First-principles data

Formula; Space group; Case; Functional; Remark; Result
Si2Ge3C; Imm2, no. 44; (001) biaxial strain, ε∥ = +1%, ε⊥ = 0; r2SCAN; without LO-TO splitting; highest phonon wavenumber at q = 0 (without LO–TO splitting) 638 1/cm
Zr3Hf3Ge2Si; P-62m; -; r2SCAN+SOC; -; formation energy from the elements -0.80 eV/atom
Ba4SrAu2O8; I4/mmm; -; r2SCAN; -; computed band-gap energy 1.59 eV
HgNaRb2F6; Fm-3m, no. 225; -; PBEsol; -; lowest q = 0 optical phonon frequency ν_opt (minus sign if imaginary) -45.24 1/cm